DFT results

Ta4Nb3C7 (R-3m), -2% biaxial strain in the (0001) plane by PET-OMat-S (machine-learned potential) → cell volume per atom 11.1 Å³/atom
Al2 In1 N5 Sc2 (R-3m), ε_[0001] = +1%, uniaxial by PBEsol → average Poisson strain -0.174 %